DFT results

With PBEsol, we obtain for Al3YLa2O9 in Cmmm (at 12 GPa) a unit cell dimension a of 5.204 angstrom, a lattice constant b of 15.60 angstrom, a c of 3.676 angstrom, a mass density of 6.587 g/cc, a mean NN distance of 1.983 angstrom and a distance from yttrium to the closest atom in its first coordination shell of 2.542 angstrom.
When unstrained BiOF (zavaritskite, P4/nmm) is measured, the density is 9 g/cm³ (synthetic). Calculations on BiOF in R-3m (-3.6% biaxial strain in the (0001) plane) with PBEsol yield a unit cell dimension a of 3.823 angstrom, a c of 21.03 angstrom, a mass density of 9.130 g/cc, a mean NN distance of 2.356 angstrom, a distance from bismuth to the closest atom in its first coordination shell of 2.299 angstrom and a longest Bi–neighbour distance in the first coordination sphere of 2.849 angstrom.
With PBE, we obtain for WVSb2 in P-3m1 a unit cell dimension a of 4.276 angstrom, a c of 5.399 angstrom, a mass density of 9.291 g/cc and a mean NN distance of 2.756 angstrom.
Calculations on TaPtSe4 in C2/m (at 2 GPa) with PBE+D3(BJ) yield a unit cell dimension a of 12.80 angstrom, a lattice constant b of 3.588 angstrom, a c of 6.189 angstrom, a mass density of 9.230 g/cc, a mean NN distance of 2.549 angstrom and a distance from tantalum to the closest atom in its first coordination shell of 2.566 angstrom.